First-principles data

* SiH2(NHtBu)2 adsorbed on TiN(111), with a full layer of O in the places of the next N, coverage 0.68 per nm², reacted: its Si on 1 O, rearranged, and in the adsorbate 1 Si-H bond opened and 1 N-H bond formed: rev-vdW-DF2 (remark: not checked against measurements; an idealized termination; other products may be lower) reactive adsorption energy from the gas (negative if exothermic) -2.51 eV
* zincblende gallium arsenide, Sb replacing Ga (Sb_Ga), charge +2, atom: Ga with 4 As at 2.44 to 2.50 Å, 4.1 Å from the defect: HSE06 ΔSCF on r2SCAN geometries (remark: such values missed their lab check, which had only other elements; one k-point can split like atoms by about 0.3 eV) core-level Ga 2p binding-energy shift (relative to the perfect crystal) 0.53 eV
* IrCl3* + H* → IrCl2* + HCl* on the Si-terminated IrSi(011) surface (b < a < c): harmonic transition-state theory on optB88-vdW//rev-vdW-DF2 (remark: the same calculation in rev-vdW-DF2 missed its lab check on barriers; a lower path, on which other bonds change too, may exist) log10 of the backward rate constant in s⁻¹ (300 °C, per site at unit coverages) 7.5
* amorphous TiO2 with 4.1 OH per 100 Å² of surface, tetrakis(dimethylamido)hafnium adsorbed on a full inhibitor layer of pyridine (bound by pyridine + H* → C5H6N*; 1.4 per nm²), 10 Pa gas pressure, 1.46 nm² cell: transition-state theory on rev-vdW-DF2//r2SCAN+rVV10 (remark: not checked against measurements; one patch of a glass that a learned potential made; the reference layer relaxed to a lower form; with estimated vibrations) log10 of the equilibrium fractional coverage by the intact molecule, ignoring reactions (250 °C) -5.7
* monoclinic HfO2 (P21/c), La on Hf's site next to a vacancy of O, on the O site with 3 Hf neighbours at a mean 2.08 Å, net spin 1 μB at charge 0 and 0 μB at charge -1: r²SCAN (remark: such barriers missed their lab check, and real ones can be far lower) classical capture barrier from the configuration-coordinate curves (electron capture at charge 0) 0.00 eV, Marcus capture barrier (electron capture at charge 0) 0.01 eV
* the reaction Al(CH3)3Cl* → Al(CH3)2Cl* + CH3* on Al/Sc-terminated Al3Sc(111): harmonic transition-state theory on r2SCAN+rVV10//rev-vdW-DF2 (remark: the same calculation in rev-vdW-DF2 missed its lab check on barriers; an adsorbate has partly split) log10 of the forward rate constant in s⁻¹ (200 °C) 6.7, log10 of the forward rate constant in s⁻¹ (300 °C) 7.6, log10 of the forward rate constant in s⁻¹ (400 °C) 8.2
* ReO3 + H⁻ channel of DEA to gaseous ReO3H: r2SCAN-D4//ωB97X-D3(BJ) (remark: not checked against measurements) thermochemical threshold energy at 0 K 2.78 eV
* YAG (YAG), Hf replacing Y (Hf_Y): DD-RSH-CAM (remark: a lower state may be missing; the carriers may be the host's own; a charge may not be stable; a further charge may be stable; this method missed its lab check) lowest stable charge -1 e